According to HSE06, a complex of substitutional nitrogen on the oxygen site and hydrogen at an interstitial site in monoclinic hafnium(IV) oxide (charge +1, spin 1/2, on the O site with 3 Hf at a mean 2.08 Å, about C1 symmetry, nucleus: O with 4 Hf at 2.15 to 2.29 Å, 2.57 Å from the atom with the most spin) (remark: this charge is never the stable one) has a principal ¹⁷O hyperfine value (smallest in size) of -1.92 MHz, a principal ¹⁷O hyperfine value (middle in size) of -2.02 MHz, a principal ¹⁷O hyperfine value (largest in size) of -21.1 MHz and a core-polarization part of the isotropic ¹⁷O hyperfine coupling of 5.12 MHz.